Computed values

compound & method & shortest bond from adsorbate Hf to surface N [Å] & shortest bond from adsorbate Hf to surface Hf [Å] & shortest bond from adsorbate F to surface Hf [Å] & shortest bond from adsorbate N to surface Hf [Å] & longest Hf-F bond length within the adsorbate [Å] & Hf-N bond length within the adsorbate [Å] \\
\hline
Hf(NH)F3 on Hf/N-terminated HfN(100) & rev-vdW-DF2 & 2.04 & 3.06 & 2.19 & 2.19 & 2.17 & 1.96 \\